Compound; Space group; System; Theory; Remark; Substitution energy [eV]
A15 V3Co; -; substitutional bismuth on the vanadium site, substituted fraction x = 1/24; DFT (PBEsol); -; 2.2
Ag2HgGeS4; I-42m; substitutional phosphorus on the sulfur site, substituted fraction x = 1/16; GAM; doubtful: it includes the strain energy of another functional's geometry; 1.4
SnTeS4; -; substitutional bismuth on the tin site in a sheet, substituted fraction x = 1/12; HSE06 hybrid DFT; doubtful: it includes the strain energy of another functional's geometry; 1.2
Ni3V2O8; Cmce; substitutional copper on the nickel site (site 2 of 2), substituted fraction x = 1/6; r²SCAN+rVV10; -; 1.3